gaseous Ga(EtCp)Me2⁻, doublet, anion of: (ethylcyclopentadienyl)dimethylgallium by ωB97X-D3(BJ) → Ga Hirshfeld charge 0.17 e, sum of Hirshfeld atomic charges over the ethylcyclopentadienyl ligand -0.58 e, lowest sum of Hirshfeld atomic charges over one CH3 ligand -0.31 e, most positive Hirshfeld ligand charge q(CH3) -0.29 e, Ga Hirshfeld spin population 0.65, Hirshfeld spin population on the ethylcyclopentadienyl ligand 0.17
amorphous indium gallium zinc oxide with an atomic ratio of In:Ga:Zn = 2:1:2, O atom (bonded to 3 In; 3.63 Å from the defect) at an O vacancy holding two H (charge 0; as two H on metals; the missing O was bonded to 1 In, 1 Ga and 2 Zn; nearest metals Zn at 2.0 Å, Zn at 2.0 Å, Ga at 2.5 Å, In at 2.8 Å and Zn at 3.1 Å) by r2SCAN (remark: not checked against measurements; a learned potential made the glass; includes a lasting rearrangement of the glass; with the core hole its sign may differ) → initial-state O 1s core-level binding energy shift relative to the O average in the defect-free film -0.32 eV, O 1s binding energy shift without final-state effects, relative to the same atom in the absence of the defect 0.07 eV
H_i in a-Ga-Zn-O (Ga:Zn = 1:1), number of atoms: 162, sample index: 2 by DD-PBE0 + transition-state theory with r²SCAN prefactors (remark: a learned potential made the glass; the activation energy is too high, to judge by measurements) → lg(D / cm² s⁻¹) at 100 °C, Fermi level at E_C, with trapping at charge -1 -30.4, lg(D / cm² s⁻¹) at 200 °C, Fermi level at E_C, with trapping at charge -1 -24.3, lg(D / cm² s⁻¹) at 300 °C, Fermi level at E_C, with trapping at charge -1 -20.3, lg(D / cm² s⁻¹) at 400 °C, Fermi level at E_C, with trapping at charge -1 -17.4
hydroxylated monoclinic ZrO2(-111), with 4.5 bridging OH per nm², reaction O-[C3H9Si]* + Ru(EtCp)2 → O-Ru(EtCp)* + [C3H9Si]EtCp (Ru(EtCp)2 = bis(ethylcyclopentadienyl)ruthenium) at a full inhibitor layer of (dimethylamino)trimethylsilane (bound by SiMe3(NMe2) + H* → SiC3H9* + C2H7N; 3.0 per nm²), 1.33 nm² cell, gas at 10 Pa by transition-state theory on optB88-vdW//r²SCAN+rVV10 (remark: not checked against measurements; from a constrained structure, not a true saddle; with estimated vibrations) → log k (base 10, k in s⁻¹) for the surface reaction from the adsorbed state at 250 °C -46.4
the aqueous equilibrium [Hf(OH)4(H2O)2] + CH2O2 ⇌ [Hf(CHO2)(OH)3(H2O)2] + H2O, ligand, in any protonation state: formate by DLPNO-CCSD(T)/CBS//B3LYP-D4 plus ωB97M-V/SMD solvation with no outer waters (remark: not checked against measurements, and ωB97M-V/SMD's mean absolute error on binding constants is 8.1 log units) → logarithm of the equilibrium constant (log_10 K) at 25 °C 5.8
gas-phase reaction HfCl4(NCMe) → HfCl4 + MeCN, NCMe: acetonitrile by a collision-limit estimate on ωB97M(2)//PBE0-D3(BJ) (remark: not checked against measurements) → log₁₀ of the upper-bound high-pressure-limit rate coefficient in s⁻¹ at 200 °C 9.4, log₁₀ of the upper-bound high-pressure-limit rate coefficient in s⁻¹ at 300 °C 10.8, log₁₀ of the upper-bound high-pressure-limit rate coefficient in s⁻¹ at 400 °C 11.7
decomposition of adsorbed Al(N(CH3)2)2(Me-amd) to adsorbed Al(N(CH3)2)2 and adsorbed Me-amd on the Al/Rh-terminated (110) surface of RhAl, Me-amd: N,N'-dimethylacetamidinate by harmonic transition-state theory on optB88-vdW//rev-vdW-DF2 (remark: the same calculation in rev-vdW-DF2 missed its lab check on barriers; the barrier may be far too high, as the path may not begin at the reactant's lowest pose) → log10 k_fwd (s⁻¹) at 200 °C 9.3, log10 k_fwd (s⁻¹) at 300 °C 10.1, log10 k_fwd (s⁻¹) at 400 °C 10.7, lg(k_rev/s⁻¹) at 300 °C, site-normalised, unit coverages 8.4, log10 of the reaction probability per gas-surface collision at 300 °C 0.0
H-passivated 4H-SiC(0001) with one H atom per top-layer Si, reaction Si-H* + MoO2Cl2 → Si-MoO2Cl* + HCl, at a gas pressure of 10 Pa, in a 0.98 nm² simulation cell by transition-state theory on r²SCAN+rVV10 (remark: this method missed its lab check on sticking probabilities; a lower path may exist; on the hexagonally stacked one of this polytype's two terraces; with estimated vibrations) → log10 of the forward prefactor in s⁻¹ at 250 °C, with the adsorbed state as the initial state 11.6, log k (base 10, k in s⁻¹) for the surface reaction from the adsorbed state at 250 °C -13.6
CrB-type yttrium monosilicide, DFT-r2SCAN optimised structure, c_0 < a_0 < b_0 by r²SCAN+SOC → G/A (ballistic) across (111) 0.518 ×10¹⁵ S/m²
amorphous indium gallium zinc oxide with an atomic ratio of In:Ga:Zn = 1:1:2, O atom (bonded to 1 Ga and 3 Zn at 1.93 to 2.04 Å), defect-free quenched configuration #2 by r²SCAN with semicore states (remark: such values missed their lab check; a learned potential made the glass) → ¹⁷O quadrupole coupling C_Q (eQV_zz/h) 2.54 MHz
SiH3(NMe2) adsorbed on bare monoclinic HfO2(001), coverage 0.95 per nm², reacted: split into SiC2H8N (on Hf and O) and H (on Hf), 1 Si-H bond opened by ωB97M-V//r²SCAN+rVV10 (remark: not checked against measurements; the surface is metastable, as it has a lower form; other products may be lower) → reactive adsorption energy from the gas (negative if exothermic) -3.11 eV
bare AlN(10-10) surface, C atom (in C3H7O; bonded to 3 H and C; C-C 1.54 Å) of reacted iPrOH (split into C3H7O (on Al) and H (on N)), surface concentration Γ = 1.08 nm⁻² by r²SCAN on r²SCAN+rVV10 geometries (remark: other products may be lower) → Bader charge on C in the ground state -0.08 e, final-state Bader charge of C, including the core-hole charge -1.16 e, adsorbate's uptake of Bader electrons in response to core ionisation (overstates the charge transfer) 0.15
gas-phase dissociative electron attachment e⁻ + Mo(NtBu)(NMe2)2 → Mo(NMe2)2 + NtBu⁻ by B2GP-PLYP-D3(BJ)//ωB97X-D3(BJ) (remark: not checked against measurements; the double hybrid and the other functionals disagree; a ground state's spin is unsure) → thermochemical threshold at 0 K 4.95 eV
gas-phase reaction SeCl2 + H2O → SeCl(OH) + HCl by CCSD(T)//PBE0-D3(BJ) (remark: not checked against measurements) → reaction enthalpy ΔH_r at T = 298 K 34.8 kJ mol⁻¹
SiO2(101) (α-cristobalite, 4.9 single silanols/nm²), gain peak (mostly the O-H stretch of weakly hydrogen-bonded OH bonded to Si; the higher in wavenumber of 2 such) in the infrared difference spectrum (after less before, reacting groups only, field normal to the surface, 20 cm-1 line width) of the step O-H* + HfCl4 → O-HfCl3* + HCl, 1.6 nm² surface cell by r²SCAN+rVV10 (remark: such values missed their lab check in r2SCAN+rVV10; the product may have lower forms) → harmonic frequency 3777 cm⁻¹
gas-phase dissociation HfMeCl → HfMe + Cl by r²SCAN-D4//ωB97X-D3(BJ) (remark: not checked against measurements) → D_0 5.32 eV
Sr adatom on suspended graphene with a double vacancy in which 4 of the edge carbons are substituted by N by r²SCAN+rVV10 (remark: not checked against measurements; leaving the opening costs more) → penetration barrier through the sheet from the landing site 3.80 eV
transfer of the CH3C(O)CHC(CH2)O ligand from adsorbed Mo(CH3C(O)CHC(CH2)O) to the Mo(321) surface, giving Mo* and CH3C(O)CHC(CH2)O* by r²SCAN+rVV10//rev-vdW-DF2 (remark: the same calculation in rev-vdW-DF2 missed its lab check) → E_a from the adsorbed reactant 0.78 eV
neutral V atom interacting with a neutral Os atom in vacuum, lowest-energy electronic solution found by scalar-relativistic r²SCAN → excitation energy from the lowest to the next electron configuration found at 0.3 Å 0.92 eV, excitation energy from the lowest to the next electron configuration found at 0.35 Å 0.84 eV, excitation energy from the lowest to the next electron configuration found at 0.4 Å 0.61 eV, excitation energy from the lowest to the next electron configuration found at 0.45 Å 0.08 eV, excitation energy from the lowest to the next electron configuration found at 0.5 Å 0.02 eV, excitation energy from the lowest to the next electron configuration found at 0.6 Å 0.74 eV
rhodium silicide (No. 198), isolated [110] nanowire with a diameter of 1.07 nm, made, 46 atoms/cell, cell formula Rh23Si23 by PBEsol on rescaled r²SCAN geometries (remark: this method missed its lab check on elements' work functions) → WF 4.72 eV
clean Cu(111) vs. SiOCH modelled as methylated a-SiO2 with 2.8 Si-CH3/nm² and 1.4 OH/nm², initial uptake of bis(ethylcyclopentadienyl)ruthenium after the inhibitor (tert-butyl)(dimethylamino)dimethylsilane (100 Pa; a full layer wherever it stays), precursor supplied at 10 Pa by transition-state theory on rev-vdW-DF2//r²SCAN+rVV10 (no better than guessing on published processes) (remark: this method missed its lab check on sticking probabilities; first steps on ideal surfaces, not a film's selectivity; one patch of a glass that a learned potential made; the limits are for a further step that takes 1 s or no time; the slab may have a lower form; this approach missed its lab check on selectivity; uptake on Cu(111) may be too high; uptake on SiOCH may be too high) → lower bound on log10(r_uptake on Cu(111) / r_uptake on SiOCH) at 150 °C 22.1, lower bound on log10(r_uptake on Cu(111) / r_uptake on SiOCH) at 250 °C 17.0, lower bound on log10(r_uptake on Cu(111) / r_uptake on SiOCH) at 350 °C 13.9, upper limit of the log10 uptake-rate ratio Cu(111)/SiOCH at 150 °C 24.3, upper limit of the log10 uptake-rate ratio Cu(111)/SiOCH at 250 °C 18.7, upper limit of the log10 uptake-rate ratio Cu(111)/SiOCH at 350 °C 15.3
dissociative electron ionisation of an isolated WBr5 molecule into WBr4⁺, atomic bromine and 2 outgoing electrons by PBE0-D3(BJ)//ωB97X-D3(BJ) (remark: not checked against measurements) → thermochemical threshold at 0 K 9.87 eV
gas-phase EI fragmentation of Cu(allyl) giving Cu⁺ + allyl• + 2e⁻ by B2GP-PLYP-D3(BJ)//ωB97X-D3(BJ) (remark: not checked against measurements) → thermochemical threshold at 0 K 9.67 eV
(110) face of bare tungsten, ordered monolayer of the phosphonic acid C6H6F9O3P (R-PO(OH)2 → RPO3H* + ½ H2, R = 1H,1H,2H,2H-perfluorohexyl) by BEEF-vdW on rev-vdW-DF2 geometries (remark: this kind of calculation missed its lab check) → most stable coverage by energy per molecule (among 2.36, 2.83 and 3.54) 3.54 molecules/nm²